First-principles data

Crystal & Space group & Case & Functional & Result \\
\hline
(110) Al2PtCo surface & P4/mmm & 4.2 Å thick layer & DFT (PBE) & ⟨dNN⟩ 2.508 Å; film thickness measured between the outermost atomic centers 2.236 Å; min. internuclear distance 2.473 Å \\
(11-20) ZnHg2S2Se surface & P3m1 & 10.4 Å thick layer & DFT (PBE) & ⟨dNN⟩ 2.464 Å; film thickness measured between the outermost atomic centers 9.144 Å; min. internuclear distance 2.309 Å \\
(11-20) In3PAs2 surface & P3m1 & 8.5 Å thick layer & DFT (PBEsol) & ⟨dNN⟩ 2.572 Å; film thickness measured between the outermost atomic centers 7.064 Å; min. internuclear distance 2.517 Å \\
(010) FeLa2O2S2 surface & C2/m & 5.8 Å thick layer & DFT (PBEsol) & ⟨dNN⟩ 2.157 Å; film thickness measured between the outermost atomic centers 4.070 Å; min. internuclear distance 1.902 Å \\
(11-20) In2CO surface & P-6m2 & 7.7 Å thick layer & DFT (PBEsol) & ⟨dNN⟩ 2.163 Å; film thickness measured between the outermost atomic centers 6.379 Å; min. internuclear distance 2.127 Å \\
(10-10) ordered Sc0.5In0.5N surface & R-3m & 3.7 Å thick layer & DFT (PBEsol) & ⟨dNN⟩ 2.125 Å; film thickness measured between the outermost atomic centers 2.391 Å; min. internuclear distance 2.052 Å \\
(010) SnGe2Te3 surface & Cm & 6.4 Å thick layer & DFT (PBEsol) & ⟨dNN⟩ 2.722 Å; film thickness measured between the outermost atomic centers 4.452 Å; min. internuclear distance 2.564 Å \\
MoW2S6 & Cm & free-standing 2D crystal, 1L nanosheet & PBE+D3(BJ) & ⟨dNN⟩ 2.406 Å; thickness between the outermost atoms 3.149 Å; a 3.159 Å; lattice parameter b 16.41 Å \\
(11-20) η-Hf3N2 surface & - & 8.0 Å thick layer & r2SCAN meta-GGA & ⟨dNN⟩ 2.146 Å; film thickness measured between the outermost atomic centers 6.388 Å; min. internuclear distance 2.045 Å \\
(10-10) PbSn2S3 surface & P-3m1 & 3.6 Å thick layer & DFT (PBE) & ⟨dNN⟩ 2.570 Å; film thickness measured between the outermost atomic centers 3.087 Å; min. internuclear distance 2.449 Å \\
Ga2AlAs3 & P3m1 & (11-20) surface, 8.0 Å film & r2SCAN meta-GGA & ⟨dNN⟩ 2.433 Å; film thickness measured between the outermost atomic centers 6.508 Å; min. internuclear distance 2.419 Å \\
ReWS4 & Cm & free-standing 2D crystal, 2 monolayers & PBE+D3(BJ) & ⟨dNN⟩ 2.391 Å; thickness between the outermost atoms 9.346 Å; mean layer spacing 6.055 Å \\